Simulation summary

PtAl2 (Fm-3m), Pt on Al's site paired with one Al vacancy
functional: PBEsol
remark: the same calculation in r2SCAN missed its lab check on diffusion in compounds; its lowest form is 2 × Al vacancy plus Pt interstitial; a lower path may exist
migration barrier: 1.55 eV
diffusion activation energy Q, E_f + Em, stoichiometric composition at 300 °C: 5.67 eV
migration energy referenced to the lowest-energy metastable state on the migration path: 0.85 eV

baddeleyite (zirconium dioxide), Ruᵢ diffusion, path: the lowest for long-range travel within one plane, charge +1
functional: PBEsol
remark: not checked against measurements
migration barrier: 2.78 eV

cubic AlZr₃ (Pm3̄m), native Zr interstitial
functional: RPBE
remark: the same calculation in r2SCAN missed its lab check on diffusion in compounds; its lowest form is Zr on Al's site plus Al interstitial
migration barrier: 0.79 eV
diffusion activation energy Q, E_f + Em, stoichiometric composition at 300 °C: 4.76 eV
migration energy referenced to the lowest-energy metastable state on the migration path: 0.64 eV

orthorhombic hafnia (Pca2₁), Feᵢ diffusion, path: the lowest for long-range travel along one line, charge +3
functional: HSE06
remark: a change of spin could lower the barrier; not checked against measurements
migration barrier: 3.38 eV